Simulation summary

Within ωB97M-V/SMD//B3LYP-D4 with no outer waters, aqueous-phase [VO₂(C₂O₄)(H₂O)]− (distorted trigonal bipyramidal, singlet, ligand bound by 2 carboxyl O; ligand, in any protonation state: oxalate) is found to have a minimum Wiberg bond order between V and a carboxyl O of the ligand of 0.40, a largest Wiberg bond index between V and a carboxyl O of the ligand of 0.47, a WBI_min(V–O_oxo) of 1.83, a largest Wiberg bond order between V and an oxo ligand of 1.84 and a Wiberg bond index (WBI) of the V–water bond of 0.30.